Simulation summary

## HfO2(-111) (monoclinic, hydroxylated, 2.3 terminal OH nm⁻² + 2.3 bridging OH nm⁻²), Cl atom (in Cl4Mo; bonded to Mo, and to Hf of the surface; Cl-Mo 2.50 Å, Cl-surface Hf 2.68 Å; one of 2 alike) of the adsorbed product of the step O-H* + MoCl5 → O-MoCl4* + HCl, at a coverage of 0.76/nm²
HSE06 ΔSCF on r2SCAN+rVV10 geometries results
remark: its lab check passed, but had no case like this; the product may have lower forms
E_B(Cl 2p3/2) (adsorbate-free surface E_vac = 0, calibrated to one experimental line): 203.77 eV

## adsorbate-free Mo (110) facet, Cl atom (bonded to Al, and to Mo of the surface) of intact adsorbed AlMe2Cl, at a coverage of 0.89/nm²
RPBE ΔSCF on r2SCAN+rVV10 geometries results
remark: its lab check passed, but had no case like this; at best metastable, as a reacted form is lower
Cl 2p3/2 core-level binding energy (CLBE, Fermi-level reference, aligned to one measured peak): 199.02 eV

## α-cristobalite-type SiO2(101) with 4.9 CH3/nm² attached to surface silicon atoms, Cl atom (bonded to Al; one of 3 alike) of intact adsorbed AlCl3, at a coverage of 0.61/nm²
PBEsol ΔSCF on r2SCAN+rVV10 geometries results
remark: its lab check passed, but had no case like this
E_B(Cl 2p3/2) (adsorbate-free surface E_vac = 0, calibrated to one experimental line): 203.95 eV

## adsorbate-free W (110) facet, Cl atom (bonded to 3 W of the surface; one of 2 alike) of the adsorbed product of the step MoCl4* → MoCl3* + Cl* (earlier: MoCl5 dissociates at its bond to Cl), at a coverage of 0.88/nm²
r2SCAN ΔSCF on r2SCAN+rVV10 geometries results
remark: its lab check passed, but had no case like this; the product may have lower forms
Cl 2p3/2 core-level binding energy (CLBE, Fermi-level reference, aligned to one measured peak): 199.47 eV